{"compound": "Tl₂CdGeSe₄", "space_group": "I-42m, #121", "method": "r²SCAN0", "average volume per atom [A^3/atom]": 27.8}
{"compound": "ZrCo2Ni4", "system": "(101) film, about 11 Å thick (on the ordered crystal's own axes), with Pd for the outermost Ni", "method": "r²SCAN", "density of states within about 0.2 eV of the Fermi energy [states/eV per atom]": 0.736, "spin polarization near the Fermi level [%]": -48.09, "largest local magnetic moment (spin contribution) [μ_B]": 2.064}